Within r2SCAN-L, Al2FeSi in P6_3/mmc is found to have a volume of 13.1 Å³/atom. ordered Mg0.2Hg0.8Se in I-4 was studied in PBEsol, where its volume equals 28.3 Å³/atom. K3RbN4F2 in Cm (under 15 GPa) was studied in PET-MAD-S 1.6 (machine-learned potential) (remark: doubtful: it relaxed to a cell whose proportions differ from the given one's by over 8%), where its volume equals 14.2 Å³/atom. Cu4Zr6TiSc in I4mm was studied in HSEsol, where its volume equals 18.4 Å³/atom.